| formula | symmetry | functional | result |
|---|---|---|---|
| orthorhombic NiMg₂Sc | Cmcm | r2SCAN | electrons per atom (filled shells, Sc 3d) 2.1; band centre from the Fermi level (filled shells, Sc 3d) -1.56 eV; electrons per atom (filled shells, Ni 3d) 9.0; band centre from the Fermi level (filled shells, Ni 3d) -1.90 eV |
| NiCoFeF6 | P42nm | r2SCAN+U | electrons per atom (filled shells, F 2p) 5.7; band centre from the valence band top (filled shells, F 2p) -5.48 eV |
| monoclinic dilead silicate | C2/c | r2SCAN | electrons per atom (filled shells, O 2p) 5.1; band centre from the valence band top (filled shells, O 2p) -3.02 eV |
| orthorhombic ZnRb₃Br₅ | Pnma | r2SCAN+rVV10 | electrons per atom (filled shells, Rb 4p) 6.0; band centre from the valence band top (filled shells, Rb 4p) -9.22 eV; electrons per atom (filled shells, Zn 3d) 10; band centre from the valence band top (filled shells, Zn 3d) -5.53 eV; electrons per atom (filled shells, Br 4p) 5.7; band centre from the valence band top (filled shells, Br 4p) -1.14 eV |
| InGaBi | I4mm | r2SCAN+rVV10 | electrons per atom (filled shells, Ga 4p) 1.7; electrons per atom (filled shells, Bi 6s) 1.8; band centre from the Fermi level (filled shells, Bi 6s) -10.63 eV; electrons per atom (filled shells, Bi 6p) 2.9; band centre from the Fermi level (filled shells, Bi 6p) -2.94 eV |
| tetragonal InPdMg₂ | P4/mmm | r2SCAN | electrons per atom (filled shells, Pd 4d) 9.7; band centre from the Fermi level (filled shells, Pd 4d) -3.33 eV; electrons per atom (filled shells, In 5s) 1.4; band centre from the Fermi level (filled shells, In 5s) -5.53 eV; electrons per atom (filled shells, In 5p) 2.8; band centre from the Fermi level (filled shells, In 5p) -3.02 eV |
| BaPr2ZnO5 | I4/mcm | r2SCAN | electrons per atom (filled shells, Ba 5p) 5.9; band centre from the valence band top (filled shells, Ba 5p) -11.12 eV; electrons per atom (filled shells, Pr 5d) 1.3; band centre from the valence band top (filled shells, Pr 5d) -2.36 eV; electrons per atom (filled shells, Zn 3d) 9.9; band centre from the valence band top (filled shells, Zn 3d) -4.93 eV |
| orthorhombic Rh₂LaAs | Cmcm | r2SCAN | electrons per atom (filled shells, As 4s) 1.5; band centre from the Fermi level (filled shells, As 4s) -12.36 eV; electrons per atom (filled shells, As 4p) 3.4; band centre from the Fermi level (filled shells, As 4p) -4.78 eV |
| tetragonal Zr₂MgAs₂ | P4/mbm | r2SCAN | electrons per atom (filled shells, Zr 4d) 3.3; band centre from the Fermi level (filled shells, Zr 4d) -2.65 eV; electrons per atom (filled shells, As 4s) 1.5; band centre from the Fermi level (filled shells, As 4s) -11.98 eV; electrons per atom (filled shells, As 4p) 3.9; band centre from the Fermi level (filled shells, As 4p) -4.06 eV |
| monoclinic CdLiKO₂ | C2/m | r2SCAN | electrons per atom (filled shells, K 3p) 6.0; band centre from the valence band top (filled shells, K 3p) -12.85 eV; electrons per atom (filled shells, Cd 4d) 10; band centre from the valence band top (filled shells, Cd 4d) -6.87 eV; electrons per atom (filled shells, O 2p) 5.3; band centre from the valence band top (filled shells, O 2p) -1.37 eV |
| monoclinic PuCe₂Cs₂Se₆ | C2/m | r2SCAN+rVV10 | electrons per atom (filled shells, Cs 5p) 6.0; band centre from the Fermi level (filled shells, Cs 5p) -8.80 eV; electrons per atom (filled shells, Ce 5d) 1.9; electrons per atom (filled shells, Ce 4f) 1.1; band centre from the Fermi level (filled shells, Ce 4f) -0.55 eV; electrons per atom (filled shells, Pu 6d) 2.1 |
| orthorhombic CuRh₄Ta₃ | Pmma | r2SCAN | electrons per atom (filled shells, Ta 5d) 3.9; band centre from the Fermi level (filled shells, Ta 5d) -2.96 eV; electrons per atom (filled shells, Rh 4d) 8.3; band centre from the Fermi level (filled shells, Rh 4d) -3.14 eV; electrons per atom (filled shells, Cu 3d) 9.7; band centre from the Fermi level (filled shells, Cu 3d) -3.01 eV |